- Ni2YGe2 [I4/mmm], point defect V_Y^{0}, 25-atom cell, from the pure elements: DFT-PBE defect formation energy 4.13 eV
- face-centered cubic La, point defect O_i^{0}, 36-atom cell, from the pure elements: DFT (r2SCAN) defect formation energy -5.84 eV